Computed values

Q: What does r2SCAN+rVV10 give for one Mo atom on free-standing monolayer 1H-MoS2 with a vacancy of one Mo and three of its S neighbours (cut from the upper face) (remark: this method missed its lab check; a lower path may be missing)?
A: The ΔETS for atom permeation, referenced to the gas-phase atom is -5.42 eV, the energy at the through-sheet saddle point with respect to bulk molybdenum is 0.57 eV and the energy change from an adatom on the pristine sheet to the transition state for crossing the sheet is -4.24 eV.

Q: What does RPBE-D3(0) on r2SCAN+rVV10 geometries give for Si/V_C-graphene (one Si atom, single vacancy, free-standing sheet) (remark: r2SCAN+rVV10 missed the one such barrier measured; partly strain, at r2SCAN+rVV10's lattice constant)?
A: The energy at the permeation saddle point (free-atom limit taken as zero) is -6.69 eV.

Q: What does HSE06+rVV10 on r2SCAN+rVV10 geometries give for Ga (single atom) / free-standing pristine 1L 1T-ZrS2 (remark: the same calculation in r2SCAN+rVV10 missed its lab check; may not be converged)?
A: The ΔETS for atom permeation, referenced to the gas-phase atom is 1.97 eV.

Task: estimate the RPBE on r2SCAN+rVV10 geometries result for one Mo atom on free-standing monolayer GaSe with one Se vacancy in the upper face (remark: the same calculation in r2SCAN+rVV10 missed its lab check; the top is a crossing of two electronic states).
Answer: ΔETS for atom permeation, referenced to the gas-phase atom -0.58 eV and energy change from an adatom on the pristine sheet to the transition state for crossing the sheet -0.27 eV

Task: estimate the HSE06-D3(BJ) on r2SCAN+rVV10 geometries result for one C atom on free-standing monolayer h-BN with a divacancy (remark: r2SCAN+rVV10 missed the one such barrier measured; the top is a crossing of two spin states, not a saddle; partly strain, at r2SCAN+rVV10's lattice constant).
Answer: energy at the permeation saddle point (free-atom limit taken as zero) -8.84 eV

Q: What does RPBE on r2SCAN+rVV10 geometries give for one Co atom on free-standing pristine monolayer 1H-WSe2, at 6% biaxial tension (remark: the same calculation in r2SCAN+rVV10 missed its lab check; may not be converged)?
A: The ΔETS for atom permeation, referenced to the gas-phase atom is -1.40 eV.

Task: estimate the rev-vdW-DF2 on r2SCAN+rVV10 geometries result for In single atom + V_Se(top) + V_Se(bottom), nearest pair, in free-standing 1T-HfSe2 monolayer (remark: the same calculation in r2SCAN+rVV10 missed its lab check; may not be converged; the empty opening is metastable).
Answer: ΔETS for atom permeation, referenced to the gas-phase atom -1.45 eV and energy change from an adatom on the pristine sheet to the transition state for crossing the sheet 0.76 eV

Task: estimate the HSE06+rVV10 on r2SCAN+rVV10 geometries result for Na single atom + V_S(top) + V_S(bottom), nearest pair, in free-standing 1T-SnS2 monolayer (remark: the same calculation in r2SCAN+rVV10 missed its lab check).
Answer: ΔETS for atom permeation, referenced to the gas-phase atom -0.63 eV and energy change from an adatom on the pristine sheet to the transition state for crossing the sheet 1.57 eV

Task: estimate the rev-vdW-DF2 on r2SCAN+rVV10 geometries result for Ta single atom on free-standing 1H-phase MoS2 monolayer with one Nb dopant occupying one Mo site (remark: the same calculation in r2SCAN+rVV10 missed its lab check).
Answer: ΔETS for atom permeation, referenced to the gas-phase atom -2.63 eV and energy change from an adatom on the pristine sheet to the transition state for crossing the sheet 0.53 eV

Task: estimate the rev-vdW-DF2 on r2SCAN+rVV10 geometries result for In (single atom) / free-standing pristine 1L 1T-SnS2 (remark: the same calculation in r2SCAN+rVV10 missed its lab check; may not be converged).
Answer: ΔETS for atom permeation, referenced to the gas-phase atom 0.83 eV

Q: What does HSE06+rVV10 on r2SCAN+rVV10 geometries give for one Sb atom on a free-standing h-BN monolayer with a four-atom vacancy (one N atom plus its three nearest neighbors removed) (remark: the same calculation in r2SCAN+rVV10 missed its lab check; the top is a crossing of two electronic states)?
A: The ΔETS for atom permeation, referenced to the gas-phase atom is -6.90 eV and the energy change from an adatom on the pristine sheet to the transition state for crossing the sheet is -6.72 eV.

Q: What does rev-vdW-DF2 on r2SCAN+rVV10 geometries give for Fe single atom + V_S(top) + V_S(bottom), nearest pair, in free-standing 1T-PtS2 monolayer (remark: the same calculation in r2SCAN+rVV10 missed its lab check; the empty opening is metastable)?
A: The ΔETS for atom permeation, referenced to the gas-phase atom is -3.47 eV and the energy change from an adatom on the pristine sheet to the transition state for crossing the sheet is -1.17 eV.

Q: What does r2SCAN+rVV10 give for one Li adatom on free-standing monolayer 1H-MoS2 with two S vacancies, one per face at the closest possible separation, under 2% biaxial tensile strain (remark: this method missed its lab check; the path crosses beside the opening)?
A: The ΔETS for atom permeation, referenced to the gas-phase atom is 1.33 eV, the energy at the through-sheet saddle point with respect to bulk lithium is 2.95 eV and the energy change from an adatom on the pristine sheet to the transition state for crossing the sheet is 3.56 eV.

Task: estimate the rev-vdW-DF2 on r2SCAN+rVV10 geometries result for one W atom on a free-standing 1H-MoS2 sheet with an O impurity on one S site of the upper surface (remark: the same calculation in r2SCAN+rVV10 missed its lab check; the atom pulls one of the sheet's from its place).
Answer: ΔETS for atom permeation, referenced to the gas-phase atom -1.17 eV and energy change from an adatom on the pristine sheet to the transition state for crossing the sheet 0.96 eV

Q: What does rev-vdW-DF2 on r2SCAN+rVV10 geometries give for one Ti atom on a free-standing 1H-WSe2 sheet with an O impurity on one Se site of the upper surface (remark: the same calculation in r2SCAN+rVV10 missed its lab check)?
A: The ΔETS for atom permeation, referenced to the gas-phase atom is -1.06 eV and the energy change from an adatom on the pristine sheet to the transition state for crossing the sheet is 0.69 eV.

Q: What does r2SCAN+rVV10 on rev-vdW-DF2 geometries give for Re adatom on free-standing 1H-TaS2 monolayer with a Ta monovacancy (remark: this method missed its lab check; the top is a crossing of two electronic states; a second code binds it more weakly; noisy, as this method makes the sheet falsely magnetic)?
A: The ΔETS for atom permeation, referenced to the gas-phase atom is -6.82 eV.

Q: What does r2SCAN+rVV10 on rev-vdW-DF2 geometries give for lone vanadium atom on a free-standing one-layer 1H-NbS2 membrane with one vacant S column (two S atoms missing) (remark: this method missed its lab check; noisy, as this method makes the sheet falsely magnetic)?
A: The ΔETS for atom permeation, referenced to the gas-phase atom is -2.42 eV and the energy change from an adatom on the pristine sheet to the transition state for crossing the sheet is 2.45 eV.

Q: What does RPBE on r2SCAN+rVV10 geometries give for one Pt atom on a free-standing trigonal-prismatic (1H) WSe2 monolayer lacking one Se atom in the upper face and the Se atom directly beneath it (remark: the same calculation in r2SCAN+rVV10 missed its lab check; the saddle is unconfirmed)?
A: The ΔETS for atom permeation, referenced to the gas-phase atom is -2.05 eV and the energy change from an adatom on the pristine sheet to the transition state for crossing the sheet is -0.31 eV.

Q: What does rev-vdW-DF2 on r2SCAN+rVV10 geometries give for Cr (single atom) / free-standing pristine 1L 1T-PtSe2 (remark: the same calculation in r2SCAN+rVV10 missed its lab check; may not be converged)?
A: The ΔETS for atom permeation, referenced to the gas-phase atom is -1.52 eV.

Q: What does RPBE-D3(0) on r2SCAN+rVV10 geometries give for H/V_C-graphene (one H atom, single vacancy, free-standing sheet) (remark: r2SCAN+rVV10 missed the one such barrier measured; partly strain, at r2SCAN+rVV10's lattice constant)?
A: The energy at the permeation saddle point (free-atom limit taken as zero) is -3.61 eV, the energy relative to ½ H2 (at the transition state for passing through) is -1.33 eV and the energy relative to an adatom on the pristine sheet (at the transition state for passing through) is -2.78 eV.

Q: What does HSE06+rVV10 on r2SCAN+rVV10 geometries give for one Ni adatom on unsupported monolayer 1H-MoS2 with both S sites of one vertical column occupied by O (remark: the same calculation in r2SCAN+rVV10 missed its lab check)?
A: The ΔETS for atom permeation, referenced to the gas-phase atom is 1.19 eV and the energy change from an adatom on the pristine sheet to the transition state for crossing the sheet is 3.50 eV.

Task: estimate the rev-vdW-DF2 on r2SCAN+rVV10 geometries result for one Mo atom on a substrate-free 1T-PtSe2 single layer with an isolated Se vacancy in the upper atomic plane of Se (remark: the same calculation in r2SCAN+rVV10 missed its lab check).
Answer: ΔETS for atom permeation, referenced to the gas-phase atom -1.96 eV and energy change from an adatom on the pristine sheet to the transition state for crossing the sheet -0.07 eV

Task: estimate the HSE06+rVV10 on r2SCAN+rVV10 geometries result for one Ir atom on free-standing pristine monolayer 1T-PtSe2 (remark: the same calculation in r2SCAN+rVV10 missed its lab check; may not be converged).
Answer: ΔETS for atom permeation, referenced to the gas-phase atom -2.48 eV

Q: What does HSE06+rVV10 on r2SCAN+rVV10 geometries give for one Ir atom on free-standing monolayer 1H-WSe2 with O in place of one Se of the upper face (remark: the same calculation in r2SCAN+rVV10 missed its lab check; the saddle is unconfirmed)?
A: The ΔETS for atom permeation, referenced to the gas-phase atom is -1.04 eV and the energy change from an adatom on the pristine sheet to the transition state for crossing the sheet is 1.46 eV.

Q: What does rev-vdW-DF2 on r2SCAN+rVV10 geometries give for Ag (single atom) / free-standing pristine 1L 1T-HfSe2 (remark: the same calculation in r2SCAN+rVV10 missed its lab check; may not be converged)?
A: The ΔETS for atom permeation, referenced to the gas-phase atom is 0.83 eV.

Task: estimate the r2SCAN+rVV10 result for single Ca atom on Se-deficient freestanding monolayer GaSe, one Se atom removed from the top surface (remark: this method missed its lab check).
Answer: ΔETS for atom permeation, referenced to the gas-phase atom -1.79 eV, energy at the through-sheet saddle point with respect to bulk calcium 0.45 eV and energy change from an adatom on the pristine sheet to the transition state for crossing the sheet 0.01 eV

Q: What does r2SCAN+rVV10 give for single Al atom on Se-deficient freestanding monolayer GaSe, one Se atom removed from the top surface (remark: this method missed its lab check; may not be converged)?
A: The ΔETS for atom permeation, referenced to the gas-phase atom is -0.43 eV, the energy at the through-sheet saddle point with respect to bulk aluminum is 3.30 eV and the energy change from an adatom on the pristine sheet to the transition state for crossing the sheet is 0.36 eV.

Task: estimate the RPBE on r2SCAN+rVV10 geometries result for Mn single atom + V_Se(top) + V_Se(bottom), nearest pair, in free-standing 1T-HfSe2 monolayer (remark: the same calculation in r2SCAN+rVV10 missed its lab check; the top is a crossing of two electronic states; the empty opening is metastable).
Answer: ΔETS for atom permeation, referenced to the gas-phase atom -1.13 eV and energy change from an adatom on the pristine sheet to the transition state for crossing the sheet 0.68 eV

Q: What does r2SCAN+rVV10 give for Cs (single atom) / free-standing pristine 1L 1T-ZrS2 (remark: this method missed its lab check; may not be converged)?
A: The ΔETS for atom permeation, referenced to the gas-phase atom is 4.64 eV and the energy at the through-sheet saddle point with respect to bulk cesium is 5.42 eV.

Q: What does HSE06+rVV10 on r2SCAN+rVV10 geometries give for Fe (single atom) / free-standing pristine 1L InSe (remark: the same calculation in r2SCAN+rVV10 missed its lab check; may not be converged)?
A: The ΔETS for atom permeation, referenced to the gas-phase atom is -0.67 eV.

Task: estimate the RPBE-D3(0) on r2SCAN+rVV10 geometries result for one Se atom on free-standing monolayer h-BN with a divacancy (remark: r2SCAN+rVV10 missed the one such barrier measured; bonds of the sheet break open; partly strain, at r2SCAN+rVV10's lattice constant).
Answer: energy at the permeation saddle point (free-atom limit taken as zero) -4.68 eV and energy relative to an adatom on the pristine sheet (at the transition state for passing through) -4.27 eV

Task: estimate the RPBE on r2SCAN+rVV10 geometries result for one Cs atom on free-standing pristine monolayer 1T-HfSe2 (remark: the same calculation in r2SCAN+rVV10 missed its lab check; may not be converged).
Answer: ΔETS for atom permeation, referenced to the gas-phase atom 4.77 eV